Simulation summary

When a Hg-for-Al substitution (site 3 of 3) in InGaAl3Sb5 (P1) (1 in every 9 substituted) is calculated with DFT (PBEsol) (remark: doubtful), the substitution energy is 0.72 eV.

When an As-for-S substitution (next to 2 Mo and 1 W) in W2TiMoS8 (Pmm2) (1 in every 32 substituted) is calculated with rVV10, the substitution energy is 2.01 eV.

When a Ga-for-Nb substitution in ferroelectric LN (1 in every 8 substituted) is calculated with r2SCAN-L (remark: doubtful: it includes the strain energy of another functional's geometry), the substitution energy is 7.77 eV.

When a P-for-N substitution (next to 3 Mo and 2 Zr) in ZrMoN2 (P-6m2) (1 in every 16 substituted) is calculated with DFT (PBEsol), the substitution energy is 1.64 eV.

We ran DFT (r2SCAN) on a Mo-for-vanadium substitution in VSiSb (P4/nmm) (1 in every 8 substituted) and found that its substitution energy is 0.30 eV.

We ran r2SCAN+rVV10 on an Al-for-Zn substitution (site 6 of 8) in ordered ZnS0.375Te0.625 (Pm) (1 in every 16 substituted) and found that its substitution energy is 0.98 eV.

When an In-for-Pb substitution (site 2 of 2) in Cs3RbCd2Pb2 (Pm) (1 in every 8 substituted) is calculated with SOGGA (remark: doubtful: it includes the strain energy of another functional's geometry), the substitution energy is 0.68 eV.

When a Bi-for-Pt substitution (site 1 of 2) in TiPt4Se10 (P-3m1) (1 in every 12 substituted) is calculated with PET-OMAD-S (machine-learned potential) (remark: doubtful: it includes the strain energy of another functional's geometry), the substitution energy is 1.12 eV.

We ran hybrid DFT (HSE06) on a Mo-for-vanadium substitution in ZrVRh6 (P4/mmm) (1 in every 4 substituted) and found that its substitution energy is 0.55 eV.

We ran DFT (LDA) on a Ge-for-O substitution (next to 2 Mg and 2 Mo) in majindeite (Mg2Mo3O8) (1 in every 16 substituted) (remark: doubtful: it includes the strain energy of another functional's geometry) and found that its substitution energy is 6.36 eV.

We ran DFT (r2SCAN) on a C-for-Be substitution in B3 beryllium sulphide (1 in every 27 substituted) and found that its substitution energy is 7.45 eV.

When Se substituting for P (site 4 of 4) in Zr7P4 (P-1) (1 in 16) is calculated with DFT (r2SCAN), the substitution energy is 0.50 eV.